Simulation summary

ordered CaMgGe0.5Si0.5 (No. 99), mobile holes (h⁺); r2SCAN + spin-orbit coupling (remark: The undoped crystal's own electrons and holes change the coefficient by 10 μV/K or more up to 10¹⁸ per cm³ at 300 K, up to 10¹⁹ at 600 K and up to 10²⁰ at 900 K, and the second set's often at heavier doping and lower temperature too. Those values hang on the gap, and on giving electrons and holes the same relaxation time. r2SCAN usually makes a gap too narrow. HSE06 gives these bands a gap of 0.45 eV); highest power factor over relaxation time (300 K) 21 ×10¹⁰ W/(m K² s); highest power factor over relaxation time (600 K) 45 ×10¹⁰ W/(m K² s); highest power factor over relaxation time (900 K) 62 ×10¹⁰ W/(m K² s)
SnS (Cmc21), electrons; HSE06 + spin-orbit coupling; highest power factor over relaxation time (with a coefficient of at least 100 microvolt per K, 300 K) 5.9 ×10¹⁰ W/(m K² s); highest power factor over relaxation time (with a coefficient of at least 100 microvolt per K, 600 K) 47 ×10¹⁰ W/(m K² s)